Computed values

- initially bare Nb(110), after adsorbing 19.6 H per nm², 0.92 nm² cell: r²SCAN+rVV10 (remark: from a provisional projection) mean ICOHP of the intact back bonds to Nb before the modification (surface Nb bonded to 1 H of the added atoms) -1.89 eV, mean ICOHP of the intact back bonds to Nb after the modification (surface Nb bonded to 1 H of the added atoms) -1.77 eV